Computed values

cubic AuPdCa2 in Fm-3m, -1% biaxial strain in the (110) plane by MS2 => calculated band-gap energy 0.00 eV
tetragonal Pt2FeNb in P4/mmm by PET-OMat-S (machine-learned potential) => elastic stiffness constant C44 125.0 GPa, Poisson's ratio (Hill) 0.218, longitudinal acoustic velocity (polycrystalline average) 4.501 km/s, speed of sound (shear waves, polycrystal) 2.703 km/s, Debye temperature from elastic wave velocities 362.2 K
tetragonal NiGe in P4/nmm by r²SCAN => unit-cell parameter a 3.302 Å, unit-cell parameter c 4.761 Å, crystal density 8.401 g/cm³, ⟨d_NN⟩ 2.338 Å
rhombohedral ZnHg4SSe4 in R3m, on the lattice of Cd4ZnSSe4 by r²SCAN => calculated band-gap energy 0.00 eV